Computed values

film of CoSi on GaN (0001) by r2SCAN with HSE06 band edges (remark: this method failed its lab check) => electron injection barrier 0.69 eV, hole injection barrier 2.47 eV
film of NiSb on Si (100) by r2SCAN with HSE06 band edges (remark: this method failed its lab check) => electron injection barrier 0.52 eV, hole injection barrier 0.60 eV